Calculated properties

TiRuNiAl (P4mm, #99); r2SCAN; calculated density 7.320 g/cm³; mean NN distance 2.567 Å; lattice parameter along the a axis 3.049 Å; c-axis length 5.724 Å; average distance from the Ti site to its 14 nearest neighbors 2.761 Å